Simulation summary

| formula | system | method | remark | nuclear quadrupole coupling constant C$_{Q}$ of ⁴⁷Ti [MHz] |
|---|---|---|---|---|
| rutile titanium dioxide | Tc substituting for Ti, charge +1, spin 1, about C2 symmetry, nucleus: Ti with 6 O at 1.88 to 2.03 Å, 3.01 Å from the atom with the most spin, mean of 2 alike | DD-PBE0 on HSE06 geometries | not checked against measurements | -17.7 |
| antiferrodistortive strontium titanate | W substituting for Ti, charge +1, spin 1/2, about C1 symmetry, nucleus: Ti with 6 O at 1.88 to 2.02 Å, 3.92 Å from the atom with the most spin | r2SCAN on HSE06 geometries | not checked against measurements; some of the distortion may be the host's own | -3.11 |